When a one-layer-thick CuInP₂S₆ sheet with a CuInP₂S₆-type crystal structure (in a form that is antipolar, with alternate rows of cells reversed, on the polar form's lattice) is calculated with r²SCAN (remark: not checked against measurements), the energy relative to the polar form is -47.7 meV per 10-atom cell.